Computed values

| crystal | system | functional | remark | G(products) − G(reactants) at 298 K and 1 bar [kJ/mol] | G(products) − G(reactants) at 500 K and 1 bar [kJ/mol] | G(products) − G(reactants) at 700 K and 1 bar [kJ/mol] |
|---|---|---|---|---|---|---|
| gas-phase reaction Ga(Me-amd)3 + H2O → Ga(OH)(Me-amd)2 + HMe-amd | Me-amd: N,N'-dimethylacetamidinato | ωB97M-V//PBE0-D3(BJ) | not checked against measurements | -13 | -26 | -40 |
| gas-phase reaction AlMeCl2(AsH3) → AlMeCl2 + AsH3 | - | ωB97M-V//PBE0-D3(BJ) | this method missed its lab check | 1 | -29 | -59 |